1. Nb4Ir5Zn [P4/mmm]: r2SCAN+SOC (remark: doubtful: it includes the strain energy of another functional's geometry) formation energy per atom -0.53 eV atom⁻¹
2. Y6Pd4MgGa [I4/mmm]: optPBE-vdW formation energy per atom -0.73 eV atom⁻¹